Simulation summary

HSE06 predicts that neutral silicon on the platinum site in rhombohedral Ca₂PtSi in #160 (28-atom cell) has an electronic density of states near the Fermi level (within about 0.4 eV) of 0.496 states/eV per atom.